DFT results

AuAlSn in C2/m, no. 12 | r2SCAN meta-GGA | average volume per atom: 20.6 A^3/atom